Simulation summary

compound, symmetry, case, functional, result
Mg3B5C, R32, -, r2SCAN meta-GGA, "r2SCAN resistivity of a square wire of width 8 nm at room temperature, including any spin-orbit correction 23.3 μΩ cm; r2SCAN Drude scattering time τ of electrons at room temperature, including any SOC correction 45.2 fs; r2SCAN Ziman electron-phonon resistivity at 77 K, SOC-corrected where applicable 0.08 μΩ cm; plasma frequency (r2SCAN, with any SOC correction) 5.33 eV; relative increase in electron-phonon resistivity with temperature at room temperature in r²SCAN (spin-orbit correction included, if any) 0.674 % per K; ρ_max/ρ_min over directions (r2SCAN, SOC-corrected where applicable) 1.19"
Zr3GeB4, P-6m2, spin-orbit: if heavy, r2SCAN meta-GGA, "r2SCAN resistivity of a square wire of width 8 nm at room temperature, including any spin-orbit correction 35.5 μΩ cm"
Rb4O, Pbam, spin-orbit: if heavy, r2SCAN meta-GGA, "r2SCAN resistivity of a square wire of width 8 nm at room temperature, including any spin-orbit correction 33.4 μΩ cm"
Sc3CoGa2Al9, P4/mmm, spin-orbit: if heavy, r2SCAN meta-GGA, "r2SCAN resistivity of a square wire of width 8 nm at room temperature, including any spin-orbit correction 23.5 μΩ cm"
LiLaZn12, Fm-3c, spin-orbit: if heavy, r2SCAN meta-GGA, "r2SCAN resistivity of a square wire of width 8 nm at room temperature, including any spin-orbit correction 72.4 μΩ cm"
Nb2CuZn3Ga2, Fmmm, spin-orbit: if heavy, r2SCAN meta-GGA, "r2SCAN resistivity of a square wire of width 8 nm at room temperature, including any spin-orbit correction 26.9 μΩ cm"
Ti2GeN, P6_3/mmc, spin-orbit: if heavy, r2SCAN meta-GGA, "r2SCAN resistivity of a square wire of width 8 nm at room temperature, including any spin-orbit correction 22.9 μΩ cm"
Ti2BeB3, P6/mmm, spin-orbit: if heavy, r2SCAN meta-GGA, "r2SCAN resistivity of a square wire of width 8 nm at room temperature, including any spin-orbit correction 22.0 μΩ cm"
Mg3Al13O2, P-3m1, spin-orbit: if heavy, r2SCAN meta-GGA, "r2SCAN resistivity of a square wire of width 8 nm at room temperature, including any spin-orbit correction 9.9 μΩ cm"
In4GeAs3, I-42m, spin-orbit: if heavy, r2SCAN meta-GGA, "r2SCAN resistivity of a square wire of width 8 nm at room temperature, including any spin-orbit correction 83.4 μΩ cm"
Sc2ZnB6, P6/mmm, spin-orbit: if heavy, r2SCAN meta-GGA, "r2SCAN resistivity of a square wire of width 8 nm at room temperature, including any spin-orbit correction 14.8 μΩ cm"
Ca2Mg2Cu3Zn12, R-3m, spin-orbit: if heavy, r2SCAN meta-GGA, "r2SCAN resistivity of a square wire of width 8 nm at room temperature, including any spin-orbit correction 27.9 μΩ cm"
Sc4GaGe3O4, P-42m, -, r2SCAN meta-GGA, "r2SCAN resistivity of a square wire of width 8 nm at room temperature, including any spin-orbit correction 17.6 μΩ cm; r2SCAN Drude scattering time τ of electrons at room temperature, including any SOC correction 7.5 fs; r2SCAN Ziman electron-phonon resistivity at 77 K, SOC-corrected where applicable 3.17 μΩ cm; plasma frequency (r2SCAN, with any SOC correction) 5.78 eV; relative increase in electron-phonon resistivity with temperature at room temperature in r²SCAN (spin-orbit correction included, if any) 0.362 % per K; resistivity anisotropy ρ_max/ρ_min 50.25"
Ni2Cu4Ga6Al3, P4/mmm, spin-orbit: if heavy, r2SCAN meta-GGA, "r2SCAN resistivity of a square wire of width 8 nm at room temperature, including any spin-orbit correction 16.8 μΩ cm"
zirconium silicon selenide, P4/nmm, spin-orbit: if heavy, r2SCAN meta-GGA, "r2SCAN resistivity of a square wire of width 8 nm at room temperature, including any spin-orbit correction 88.6 μΩ cm"
Y2NiZn, Fm-3m, spin-orbit: if heavy, r2SCAN meta-GGA, "r2SCAN resistivity of a square wire of width 8 nm at room temperature, including any spin-orbit correction 42.8 μΩ cm"